Simulation summary

* an isolated pair of neutral Ti and Kr atoms, lowest electronic state found, head-on collision, by centre-of-mass energy: scalar-relativistic MP2 (remark: not checked against measurements) distance of closest approach (at 1000 eV) 0.553 Å
* isolated Ca⁰–La⁰ atom pair, lowest state identified, atoms colliding head-on, vs. initial relative kinetic energy: scalar-relativistic PBE0 (remark: not checked against measurements) distance of closest approach (at 1000 eV) 0.607 Å, distance of closest approach (at 3000 eV) 0.4224 Å
* an isolated pair of neutral Ne and Nb atoms, lowest electronic state found, head-on collision, by centre-of-mass energy: scalar-relativistic LDA (remark: not checked against measurements) distance of closest approach (at 1 eV) 1.866 Å, distance of closest approach (at 3 eV) 1.678 Å, distance of closest approach (at 10 eV) 1.438 Å, distance of closest approach (at 30 eV) 1.184 Å, distance of closest approach (at 100 eV) 0.898 Å, distance of closest approach (at 300 eV) 0.677 Å
* isolated Li⁰–Y⁰ atom pair, lowest state identified, atoms colliding head-on, vs. initial relative kinetic energy: scalar-relativistic r2SCAN (remark: not checked against measurements) distance of closest approach (at 1000 eV) 0.3068 Å, distance of closest approach (at 3000 eV) 0.1764 Å
* isolated P⁰–Ag⁰ atom pair, lowest state identified, atoms colliding head-on, vs. initial relative kinetic energy: scalar-relativistic PBE0 (remark: not checked against measurements) distance of closest approach (at 1 eV) 1.797 Å, distance of closest approach (at 3 eV) 1.690 Å, distance of closest approach (at 10 eV) 1.496 Å, distance of closest approach (at 30 eV) 1.267 Å, distance of closest approach (at 100 eV) 1.009 Å, distance of closest approach (at 300 eV) 0.788 Å
* an isolated pair of neutral Ti and Tc atoms, lowest electronic state found, head-on collision, by centre-of-mass energy: scalar-relativistic LDA (remark: not checked against measurements) distance of closest approach (at 1 eV) 1.415 Å, distance of closest approach (at 3 eV) 1.385 Å, distance of closest approach (at 10 eV) 1.310 Å, distance of closest approach (at 30 eV) 1.182 Å, distance of closest approach (at 100 eV) 0.987 Å, distance of closest approach (at 300 eV) 0.794 Å
* an isolated pair of neutral Cr and Os atoms, lowest electronic state found, head-on collision, by centre-of-mass energy: scalar-relativistic PBE0 (remark: not checked against measurements; lacks spin-orbit coupling, which matters here) distance of closest approach (at 1 eV) 1.662 Å, distance of closest approach (at 3 eV) 1.569 Å, distance of closest approach (at 10 eV) 1.431 Å, distance of closest approach (at 30 eV) 1.262 Å, distance of closest approach (at 100 eV) 1.048 Å
* isolated C⁰–Os⁰ atom pair, lowest state identified, atoms colliding head-on, vs. initial relative kinetic energy: scalar-relativistic r2SCAN (remark: not checked against measurements) distance of closest approach (at 300 eV) 0.643 Å, distance of closest approach (at 1000 eV) 0.4424 Å, distance of closest approach (at 3000 eV) 0.2948 Å
* isolated F⁰–Te⁰ atom pair, lowest state identified, atoms colliding head-on, vs. initial relative kinetic energy: scalar-relativistic PBE0 (remark: not checked against measurements) distance of closest approach (at 1000 eV) 0.4869 Å, distance of closest approach (at 3000 eV) 0.3193 Å
* isolated Ag⁰–Hf⁰ atom pair, lowest state identified, atoms colliding head-on, vs. initial relative kinetic energy: scalar-relativistic Hartree-Fock (remark: not checked against measurements) distance of closest approach (at 300 eV) 0.954 Å, distance of closest approach (at 1000 eV) 0.723 Å, distance of closest approach (at 3000 eV) 0.532 Å
* an isolated pair of neutral In and Pt atoms, lowest electronic state found, head-on collision, by centre-of-mass energy: scalar-relativistic r2SCAN (remark: not checked against measurements) distance of closest approach (at 1000 eV) 0.753 Å, distance of closest approach (at 3000 eV) 0.555 Å
* isolated Be⁰–Al⁰ atom pair, lowest state identified, atoms colliding head-on, vs. initial relative kinetic energy: scalar-relativistic MP2 (remark: not checked against measurements) distance of closest approach (at 1 eV) 1.811 Å, distance of closest approach (at 3 eV) 1.573 Å, distance of closest approach (at 10 eV) 1.257 Å, distance of closest approach (at 30 eV) 0.910 Å, distance of closest approach (at 100 eV) 0.614 Å, distance of closest approach (at 300 eV) 0.4155 Å